compound & method & remark & Rh-H bond length within the adsorbate [Å] \\
\hline
Rh(CH$_2$CHCH$_2$)$_3$/Rh(100) adsorption system & rev-vdW-DF2 & a bond is so stretched that an adsorbate may be little more than its pieces & 1.98 \\